Compound  Case  Theory  Remark  Diffusion barrier of the Al_IrV_Ir pair along [-101] [eV]  Diffusion barrier of the Al_IrV_Ir pair along [1-21] [eV]  Migration activation energy E_m of interstitial(cy) Al parallel to [-101] [eV]  Migration activation energy E_m of interstitial(cy) Al parallel to [1-21] [eV]
Al diffusion along the coincidence interface of Ir(111) with N-terminated TiN(111)  matched at 16:13 surface cells, rotated by 13.9°, TiN strained by 0.8% and 0.8%  r2SCAN  this method missed its lab check; an idealized interface  2.47  2.47  1.51  1.51